First-principles data

Calculations on O-site C complexed with added H near the boundary between amorphous Al₂O₃ and the (001) face of bixbyite In₂O₃ (0.4 Å into the amorphous Al2O3 from interface 1) with HSE06 (remark: one site in one model; a metastable level; the passivant doesn't stay bonded at the defect; a nearby site is lower; a lower state of another sort isn't counted; includes a wider rearrangement of the stack; an unsure charge correction; its depth differs with its charge; this method missed its lab check) yield an ε(+7/+6) above EV of bixbyite In₂O₃ of 2.04 eV.